Within DFT (PBEsol), Br substituting for Te in Nb3Te (Pm-3n) (1 in 16) is found to have an electronic DOS in a window of about ±0.4 eV centered on the Fermi energy of 0.537 states/eV per atom.
Within DFT (PBEsol), neutral V_Pd in tetragonal YPd4Sb2 (P42/mnm) (28-site supercell) is found to have an electronic DOS in a window of about ±0.4 eV centered on the Fermi energy of 0.518 states/eV per atom.